DFT results

- rhombohedral perovskite lanthanum aluminate, C diffusing interstitially, path: the lowest for long-range travel, charge -2: HSE06 (remark: rough, as the host's stress is far from linear; a rival form or path lies close; not checked against measurements) lowest eigenvalue of the saddle-point elastic dipole tensor relative to the orientation-averaged ground state (positive for lattice expansion) -3.5 eV, middle eigenvalue of ΔP = P$_{saddle}$ − ⟨P$_{ground}$ state⟩, with ⟨ ⟩ the average over orientations (positive for lattice expansion) 4.7 eV, ΔP$_{max}$, largest principal elastic dipole of the transition state after subtracting the orientation-averaged ground-state dipole (positive for dilatation of the crystal) 16.2 eV